Bi1 Ge1 Sb1 Te4 in R3m
functional: r2SCAN+rVV10
calculated width of the largest electronic gap close to EF: 0.293 eV
calculated gap between the highest occupied and lowest unoccupied levels: 0.293 eV
measured: Bi1 Ge1 Sb1 Te4 (trigonal, R-3m): band gap = 0.2 eV

rhombohedral Bi2Se3 in R-3m, free-standing 2D crystal, layer count 3
functional: r2SCAN+rVV10
ionization potential: 5.68 eV

As6 Bi1 Ni8 Sb1 in Fmm2
functional: revPBE
remark: doubtful: it includes the strain energy of another functional's geometry
ΔEf: -0.20 eV atom⁻¹

Nb1 Ta1 in Pm-3m, (110)-oriented surface, 7.0 Å thin film
functional: RPBE
work function φ: 4.74 eV

PtPdSi2 in P21/m
functional: rev-vdW-DF2
remark: doubtful: it includes the strain energy of another functional's geometry
ΔEf: -0.56 eV atom⁻¹

Ir1 O4 Sn1 in I41md, (110)-oriented surface, 4.6 Å thin film
functional: DFT (PBE)
work function φ: 5.93 eV

C1 Ge1 O8 Si2 in C2
functional: HSE06@PBE
calculated energy gap: 6.48 eV

Ge2 Hg3 K2 S8 in C2, Cl_S center (site 4 of 4), dopant: Cl, 6.25%
functional: DFT (PBEsol)
length of lattice vector a: 9.826 Å
unit-cell edge length b: 8.249 Å
length of lattice vector c: 9.682 Å
average distance from the dopant site to its nearest neighbor: 2.266 Å
volumetric strain based on volume per atom: 1.294 %

S3 Se5 W4 in Cm, P_S center (site 1 of 3), 1 of 6 replaced
functional: PBE+D3(BJ)
substitutional energy: 1.77 eV

PbCl2-type BaCl2, (001)-oriented surface, 9.4 Å thin film
functional: rev-vdW-DF2
calculated energy gap: 4.98 eV

Pt2 Se6 Sn1 in P-3m1, P_Se center (site 1 of 3), 1 of 24 replaced
functional: r2SCAN+D3(BJ)
length of lattice vector a: 3.756 Å
length of lattice vector c: 16.52 Å
avg. dopant–NN distance (3 neighbors): 2.393 Å
volumetric strain based on volume per atom: -1.457 %

NiAs-type PtSb in P63/mmc, (11-20)-oriented surface, 4.2 Å thin film
functional: PET-MAD-S 1.6 (machine-learned potential)
surface energy γ: 0.51 J m⁻²

C1 Hf1 N1 Zr1 in P4/mmm, v_N^{×} center, vs. pure elements, 32 atoms/cell
functional: DFT (PBE)
remark: doubtful: it includes the strain energy of another functional's geometry
formation energy E_f: 4.00 eV

Ge2Si3 in Cm, neutral Li interstitial, 30-atom cell
functional: DFT (PBEsol)
displacement d_max of the most displaced host atom: 0.108 Å

Hf1 O4 W1 in Cmmm, vanadium dopant on a tungsten site, 1 of 4 replaced
functional: DFT (PBEsol)
density of electronic states g(E) within roughly 0.4 eV on either side of the Fermi level: 0.658 states/eV per atom

Ni1 Pt1 V1 in C2/c, (001)-oriented surface, 4.3 Å thin film
functional: DFT (PBEsol)
density of electronic states g(E) within roughly 0.2 eV on either side of the Fermi level: 0.915 states/eV per atom

Se4 Ti1 Zr1 in P2/m, free-standing 2D crystal, layer count 3
functional: vdW-DF-C09
remark: doubtful
work function φ: 5.46 eV

Pb2 Rh1 in I4/mcm, (101)-oriented surface, 4.5 Å thin film
functional: DFT (PBE)
density of electronic states g(E) within roughly 0.2 eV on either side of the Fermi level: 0.838 states/eV per atom

Ge5Si9 in Imm2
functional: revTPSS
remark: doubtful: it includes the strain energy of another functional's geometry
ΔEf: 0.02 eV atom⁻¹

SnGe2O6 in C2/c
functional: DFT (r2SCAN)
atomic volume: 13.3 Å³/atom

Al1 As3 Ga1 In1 in P3m1, (11-20)-oriented surface, 6.2 Å thin film
functional: PET-OMat-S (machine-learned potential)
surface energy γ: 0.56 J m⁻²

Ag3 Au1 Mg4 in Im-3m, Sn_Mg center, 1 of 16 replaced
functional: DFT (r2SCAN)
density of electronic states g(E) within roughly 0.4 eV on either side of the Fermi level: 0.277 states/eV per atom

Ge3 Si7 Sn2 in P3m1, Bi_Sn center (next to 4 Si), 1 of 6 replaced
functional: DFT (PBEsol)
density of electronic states g(E) within roughly 0.4 eV on either side of the Fermi level: 0.203 states/eV per atom

NiSi in Pmmn, (110) surface, 6.6 Å film
functional: DFT (r2SCAN)
density of electronic states g(E) within roughly 0.2 eV on either side of the Fermi level: 0.297 states/eV per atom

MgZnV2F10 in C2
functional: LDA+U
magnetization M: 0.29 μB/atom

Cr1 N3 Ti2 in P-3m1, Sn_Cr center, 1 of 4 replaced
functional: DFT (r2SCAN)
remark: doubtful: it includes the strain energy of another functional's geometry
substitutional energy: 3.62 eV

Li2 Nb1 O6 Ta1 in R3
functional: DFT (PBEsol)
calculated density: 5.753 g/cc
mean NN distance: 1.948 Å
length of lattice vector a: 5.201 Å
length of lattice vector c: 14.19 Å
average distance between Nb and its 6 nearest neighbours: 2.002 Å
average distance between Ta and its 6 nearest neighbours: 2.001 Å

Sb2SSeTe in R3m, sheet, 2 layers
functional: HSE03
remark: doubtful
EA: 4.56 eV

Cd3 Hg1 Te4 in P-43m
functional: PET-MAD-S 1.6 (machine-learned potential)
incompressibility: 38 GPa

Na3SbO4 in P-43n, P substituting for Sb, 1 in 4
functional: DFT (PBE)
remark: doubtful: it includes the strain energy of another functional's geometry
substitutional energy: -5.31 eV

InAlN2 in P3m1, (11-20) surface, 6.6 Å film
functional: PBEsol+D3
remark: doubtful: it includes the strain energy of another functional's geometry
surface energy γ: 1.87 J m⁻²

Hf1 O4 Ti1 in I-4m2, (100)-oriented surface, 5.9 Å thin film
functional: PBEsol+U
EA: 3.66 eV